Calculated properties

formula, system, method, remark, result
adsorbate-free W(100), "one impact of a neutral 25 eV He atom, 0° off-normal, 0 K slab, initial line of flight 1.29 and 1.64 Å from two W atoms of the top layer, depth z positive into the slab from the outermost host atom", r²SCAN molecular dynamics, "one trajectory, not a mean", projectile depth after 61.2 fs -3.14 Å
adsorbate-free Pt(111), "one impact of a neutral 6.8 eV Xe atom, incident axis tilted 45° from the surface normal, two top-layer Pt atoms 1.08 and 1.87 Å off axis, slab T = 0 K, depth from the top host atom (+ below, − above)", r²SCAN molecular dynamics, "one trajectory, not a mean", projectile depth after 1.3 fs -4.24 Å; projectile depth after 24 fs -3.72 Å; projectile depth after 44.4 fs -3.26 Å; projectile depth after 64.8 fs -2.80 Å; projectile depth after 85.7 fs -2.35 Å; projectile depth after 108.3 fs -1.96 Å
Si(100)-(2×1):Cl with one Cl per dimer Si atom, "one impact of a neutral 50 eV Ar atom, incident at 75° from the normal, on a line that passes 0.97 Å from Cl 1.9 Å above the top and 0.70 Å from Cl 1.9 Å above the top, slab at 0 K, depths below the host's highest atom, negative above it", r²SCAN molecular dynamics, "one trajectory, not a mean", projectile depth after 0.8 fs -5.29 Å; projectile depth after 5 fs -5.12 Å; projectile depth after 9.2 fs -4.96 Å; projectile depth after 13.4 fs -4.79 Å; projectile depth after 17.6 fs -4.62 Å; projectile depth after 21.7 fs -4.46 Å